Simulation summary

r²SCAN run on LaPtAl2Ge [I4mm] finished: σ_abs/V for a small spherical nanoparticle in water at λ = 400–700 nm = 14 μm²/μm³, σ_abs/V for a small spherical nanoparticle in water at λ = 700–1350 nm = 5.0 μm²/μm³
r²SCAN run on SrPt2GaSi [P4/nmm] finished: σ_abs/V for a small spherical nanoparticle in water at λ = 400–700 nm = 28 μm²/μm³, σ_abs/V for a small spherical nanoparticle in water at λ = 700–1350 nm = 4.2 μm²/μm³